| Formula | Symmetry | System | Theory | Remark | Result |
|---|---|---|---|---|---|
| (10-10) barium oxide surface | P63/mmc | 15.6 Å thick film | r²SCAN | - | surface energy per unit area 0.50 J/m² |
| FePt5 | P-62m | - | r²SCAN | - | cell parameter a 4.788 angstrom; unit-cell parameter c 4.524 angstrom; ρ_calc 19.06 g/cm^3; ⟨d_NN⟩ 2.761 angstrom; shortest nearest-neighbor distance 2.758 angstrom |
| ScRu2CoGa4 | R-3m | (11-20) surface, 4.2 Å film | PBEsol | - | work function 4.25 eV |
| CdSnPSb | Cc | - | HSE06 | - | ΔE_f -0.11 eV atom⁻¹ |
| Rb2TeBr4I2 | I4/m | - | PET-MAD-S 1.6 (machine-learned potential) | - | average volume per atom 38.7 Å³/atom |
| Au5AgSi | P4/mmm | neutral Ag interstitial, 28-atom cell | TM | - | mean density of states in a window of roughly ±0.4 eV centred on E_F 0.296 states/eV per atom |
| InGa4Te7 | Pmn21 | neutral Te vacancy (site 3 of 4), 24-atom cell | r²SCAN | doubtful | M_tot per cell 2 μB |
| CsK2At3 | P-3m1 | - | PBEsol | - | average volume per atom 50.4 Å³/atom |
| AlGa2Ta | - | (100) thin film, ~11 Å thick ({110} of the parent tetragonal lattice), outermost Al replaced by In | HSE06 | - | work function 4.29 eV |
| CoPtSe4 | C2/m | sheet, 1 layer | LDA | - | mean density of states in a window of roughly ±0.2 eV centred on E_F 0.861 states/eV per atom |
| CoRh7 | Fm-3m | Fe atom occupying a Co lattice site, 1 out of 4 | PBEsol | not the ground state | mean density of states in a window of roughly ±0.4 eV centred on E_F 1.344 states/eV per atom; spin polarization P close to the Fermi level 2.47 %; M_tot per cell 13.47 μB; maximum local spin moment 3.024 μB |
| AlS6Y4 | C2 | - | PET-MAD-S 1.6 (machine-learned potential) | - | isotropic shear modulus μ (Hill approximation) 43.51 GPa; Young's modulus (Voigt–Reuss–Hill average) 102.1 GPa; highest phonon frequency at q = 0 for the cell used in the calculation 319.9 cm-1; enthalpy of mixing ΔH_mix from the C2/m end members Al5S6 and Y5S6 54.21 meV/atom; Poisson's ratio (Voigt–Reuss–Hill average) 0.173; longitudinal sound speed in the polycrystalline material 5.287 km/s |
| Sc2IrCoGa4 | Amm2 | - | PET-OMat-S (machine-learned potential) | - | compression modulus 111 GPa |
| ordered Cd0.5Hg0.5Te | P3m1 | neutral Cd antisite on the Te site (site 6 of 6), 36-atom supercell, elemental reference states | LDA | doubtful: it includes the strain energy of another functional's geometry | E_f 1.93 eV |
| (100) AgAl surface | P4/mmm | 12.8 Å thick film | r2SCAN+SOC | - | work function 4.14 eV |
| (100) Ba8Ca surface | I4/mmm | 19.1 Å thick film | HSE06 | - | mean density of states in a window of roughly ±0.2 eV centred on E_F 1.323 states/eV per atom |
| (11-20) AsNTi2 surface | R3m | 9.4 Å thick film | PBEsol | - | mean density of states in a window of roughly ±0.2 eV centred on E_F 0.476 states/eV per atom |
| ilmenite-type zinc metasilicate | - | Ge atom occupying a Si lattice site, Ge doping level: 12.5% | HLE17 | - | calculated widest band gap in the vicinity of the Fermi level 4.626 eV; calculated HOMO-LUMO energy gap ΔE_HL 4.626 eV |
| AlB4N5 | I-4 | Pb atom occupying an Al lattice site, 1 out of 4 | r²SCAN | - | cell parameter a 6.017 angstrom; unit-cell parameter c 3.858 angstrom; average of the 4 shortest interatomic distances from the doping site 2.099 angstrom; atomic volume change ΔΩ/Ω_0 4.194 % |
| BaCaInZn | F-43m | - | PET-OMat-S (machine-learned potential) | - | longitudinal sound speed in the polycrystalline material 3.133 km/s; aggregate shear-wave velocity V_S 1.716 km/s; Debye temperature from elastic constants 178.7 K |
| F8NiY2 | C2/m | - | PBEsol | - | Debye temperature from elastic constants 417.7 K |
| HfMgSc2 | R-3m | - | SevenNet-0 (machine-learned potential) | - | minimum optical phonon frequency ω_min at the Γ point (imaginary modes negative) 54.04 cm-1 |
| AgPd2Sr5 | Fmmm | neutral N interstitial, 32-atom supercell, elemental reference states | SevenNet-0 (machine-learned potential) | - | E_f -0.71 eV |
| MnAu2 | Pnma | neutral He interstitial, 24-atom cell | r2SCAN+rVV10 | - | mean density of states in a window of roughly ±0.4 eV centred on E_F 0.359 states/eV per atom; M_tot per cell 0.026 μB; maximum local spin moment 4.356 μB |
| A15 AuTi3 | - | As atom occupying an Au lattice site, 1 out of 8 | HSE06 | - | mean density of states in a window of roughly ±0.4 eV centred on E_F 0.562 states/eV per atom |
| Sr2CaAg3 | P-3m1 | (10-10) surface, 9.3 Å film | SOGGA | - | mean density of states in a window of roughly ±0.2 eV centred on E_F 0.708 states/eV per atom |
| In3Se2S2 | C2/m | (001) surface, 6.6 Å film | r²SCAN | - | mean density of states in a window of roughly ±0.2 eV centred on E_F 0.256 states/eV per atom |
| Hf2O8TiV | Pmmm | neutral vanadium antisite on the Hf site (site 2 of 2), 36 atoms/cell | PBEsol | - | mean density of states in a window of roughly ±0.4 eV centred on E_F 0.270 states/eV per atom; spin polarization P close to the Fermi level 94.91 %; M_tot per cell 4 μB; maximum local spin moment 0.939 μB |
| MgY2S3 | - | (100) film, about 8 Å thick ({110} on the underlying cubic axes), with Dy for the outermost Y | PBEsol | - | ⟨d_NN⟩ 2.601 angstrom; out-of-plane distance between the outermost atoms 6.010 angstrom; first-neighbor distance from a substitutional site to the film's host atoms 2.672 angstrom |
| MnPt7Si2 | I4/mmm | - | r2SCAN+rVV10 | not the ground state | magnetic moment per atom 0.45 μB/atom |
| CdI2-type silicon disulfide | - | 2D sheet, 3-layer-thick film | rVV10 | - | ionization energy 6.61 eV |
| Cu2GaMg3Y3 | P31m | neutral Cu monovacancy, 27 atoms/cell | r²SCAN | - | mean outward NN displacement Δr around the defect 0.056 angstrom; maximum host-atom displacement Δr_max 0.074 angstrom |